Calculated properties

* CH2(ads) on Ir(100): rev-vdW-DF2 sum of net atomic Bader charges over the adsorbate -0.20 e, adsorption-induced work function change at a coverage of one adsorbate per 1.19 nm² -0.18 eV, highest adsorbate normal-mode frequency (harmonic approximation) 3037 cm-1
* atomic Cl adsorbed on Si-terminated TaSi2(10-12) precovered with 15.7 Si per nm², 1.53 nm² cell: rev-vdW-DF2 (remark: the surface itself rearranges; the layer rearranges into a lower form than its reference; an adsorbed state may be short-lived; the layer has a lower arrangement that the search missed; the layer is metastable) sum of net atomic Bader charges over the adsorbate -0.74 e, Δφ on adsorption 0.10 eV, highest adsorbate normal-mode frequency (harmonic approximation) 323 cm-1
* COOH adsorbed on Ru(0001) precovered with 1.9 (MeCp) per nm², 1.59 nm² cell: rev-vdW-DF2 sum of net atomic Bader charges over the adsorbate -0.50 e, Δφ on adsorption 0.11 eV, highest adsorbate normal-mode frequency (harmonic approximation) 3476 cm-1